{"formula": "pyroxene-type BiGaO3", "xc": "r2SCAN", "D_calc [g/cc]": 7.80, "energy above the lowest-energy combination of other phases [meV atom⁻¹]": 16, "cohesive energy per atom [eV/atom]": 4.41}
{"formula": "Fe3Ni3B2", "sg": "P21, #4", "xc": "r²SCAN+rVV10", "D_calc [g/cc]": 7.95, "energy above the lowest-energy combination of other phases [meV atom⁻¹]": 68, "cohesive energy per atom [eV/atom]": 5.43, "DOS at E_F [per eV per atom]": 0.55}
{"formula": "Pt5InGe", "sg": "P4/mmm, #123", "xc": "r2SCAN", "D_calc [g/cc]": 16.88, "energy above the lowest-energy combination of other phases [meV atom⁻¹]": -13, "cohesive energy per atom [eV/atom]": 5.39, "DOS at E_F [per eV per atom]": 0.43}
{"formula": "cubic ZrAl3", "xc": "r2SCAN", "D_calc [g/cc]": 4.19, "cohesive energy per atom [eV/atom]": 4.62, "DOS at E_F [per eV per atom]": 0.421, "measured": "ZrAl3 (tetragonal, I4/mmm): density 4.1 g/cm³"}
{"formula": "ZrGe2O6", "sg": "P42/mnm, #136", "xc": "r2SCAN", "D_calc [g/cc]": 5.85, "energy above the lowest-energy combination of other phases [meV atom⁻¹]": 124, "cohesive energy per atom [eV/atom]": 5.74}
{"formula": "PdAu7", "sg": "Fm-3m, #225", "xc": "r2SCAN", "D_calc [g/cc]": 17.95, "energy above the lowest-energy combination of other phases [meV atom⁻¹]": 3, "cohesive energy per atom [eV/atom]": 3.55, "DOS at E_F [per eV per atom]": 0.28}
{"formula": "HfTiCu", "sg": "P4/nmm, #129", "xc": "r2SCAN", "D_calc [g/cc]": 9.54, "energy above the lowest-energy combination of other phases [meV atom⁻¹]": 11, "cohesive energy per atom [eV/atom]": 5.10, "DOS at E_F [per eV per atom]": 0.47}
{"formula": "MoAl2", "sg": "I4/mmm", "xc": "r2SCAN", "D_calc [g/cc]": 5.48, "energy above the lowest-energy combination of other phases [meV atom⁻¹]": 254, "cohesive energy per atom [eV/atom]": 4.38, "DOS at E_F [per eV per atom]": 0.89}
{"formula": "Ta3AlC2", "sg": "P63/mmc", "xc": "LDA", "D_calc [g/cc]": 12.85, "energy above the lowest-energy combination of other phases [meV atom⁻¹]": -14, "DOS at E_F [per eV per atom]": 0.09, "measured": "density 12.2 g/cm³ (theoretical density from lattice parameters)"}
{"formula": "BiCu3S4", "sg": "Pmn21, #31", "xc": "r2SCAN", "D_calc [g/cc]": 5.44, "energy above the lowest-energy combination of other phases [meV atom⁻¹]": 39, "cohesive energy per atom [eV/atom]": 3.51, "DOS at E_F [per eV per atom]": 0.78}
{"formula": "NaAg2SbS4", "sg": "P3221, #154", "xc": "r²SCAN+rVV10", "D_calc [g/cc]": 4.13, "energy above the lowest-energy combination of other phases [meV atom⁻¹]": 67, "cohesive energy per atom [eV/atom]": 3.20}
{"formula": "TiRh2", "sg": "Pnma", "xc": "r2SCAN", "D_calc [g/cc]": 9.86, "energy above the lowest-energy combination of other phases [meV atom⁻¹]": -3, "cohesive energy per atom [eV/atom]": 5.97, "DOS at E_F [per eV per atom]": 0.46}
{"formula": "orthorhombic Ca2Ge", "xc": "r2SCAN", "D_calc [g/cc]": 3.04, "energy above the lowest-energy combination of other phases [meV atom⁻¹]": -74, "cohesive energy per atom [eV/atom]": 3.41}
{"formula": "U2ScNi9", "sg": "R3m", "xc": "r2SCAN", "D_calc [g/cc]": 10.74, "energy above the lowest-energy combination of other phases [meV atom⁻¹]": 16, "cohesive energy per atom [eV/atom]": 5.03, "DOS at E_F [per eV per atom]": 0.94}
{"formula": "Ta4Mo3Rh", "sg": "Pmmm, #47", "xc": "r2SCAN", "D_calc [g/cc]": 14.08, "energy above the lowest-energy combination of other phases [meV atom⁻¹]": 10, "cohesive energy per atom [eV/atom]": 7.08, "DOS at E_F [per eV per atom]": 0.59}
{"formula": "CuZn2InS4", "sg": "Pmn21, #31", "xc": "r2SCAN", "D_calc [g/cc]": 4.45, "energy above the lowest-energy combination of other phases [meV atom⁻¹]": 8, "cohesive energy per atom [eV/atom]": 3.42}